We ran PET-OMAD-S (machine-learned potential) on ordered Mg0.5Zn0.5Sc (space group P4mm, tetragonal) (remark: without LO-TO splitting) and found that its highest-frequency Γ mode without LO–TO splitting is 229 cm^-1.

We ran DFT (r2SCAN) on a Pb substitutional on Pt (11-fold site) in Pt2Si (space group P31m, trigonal) (1 in 18) and found that its DOS within ~0.4 eV of EF is 0.208 states/eV per atom.

When the (010) surface plane of PtCu2Al (space group C2/m, monoclinic) (8.3 Å film) is calculated with DFT (r2SCAN), the mean NN distance is 2.487 Å, the slab thickness between the outermost nuclei is 6.876 Å and the separation of the closest pair of atoms is 2.434 Å.

We ran r2SCAN+SOC on the (11-20) surface plane of Y5N (space group R-3m, rhombohedral) (3.5 Å film) and found that its work function is 2.85 eV.